AlSb in Cm, (010) surface, 8.0 Å film
functional: HSE06
calculated band gap: 0.00 eV
experiment: bulk AlSb (F-43m): band gap = 1.6 eV (300 K)

intermetallic TaW2Mo in #225
functional: AM05
density of states within about 0.2 eV of the Fermi level: 0.406 states/eV per atom
mean Fermi velocity: 8.030 10⁵ m/s

AlYCO(11-20) slab in #166, slab thickness = 3.4 Å
functional: HSE06
ionization energy: 3.71 eV

dittmarite-type KH2MnPO5(100) slab, slab thickness = 5.7 Å
functional: PET-OMat-S (machine-learned potential)
remark: not the ground state
surface energy: 0.39 J/m2

VMo3Ge5Si3 in Pm, Sn substituting for Ge (site 1 of 5), 1 in 10
functional: r²SCAN+SOC
density of states within about 0.4 eV of the Fermi level: 0.268 states/eV per atom

yttrium iridium copper phosphide Y2Ir4CuP3 in #115, Te_P center (4-fold site), 1 of 12 replaced
functional: r²SCAN-L
remark: doubtful: the average over energy may be far from the value at the Fermi level itself, and can even change the other way
density of states within about 0.4 eV of the Fermi level: 0.372 states/eV per atom

AsSe2 in #5, nanosheet, 2 layers thick
functional: LDA
remark: doubtful
electron affinity: 3.98 eV

ordered In0.875Al0.125 in #225
functional: HSE12s
remark: doubtful
density of states within about 0.4 eV of the Fermi level: 0.536 states/eV per atom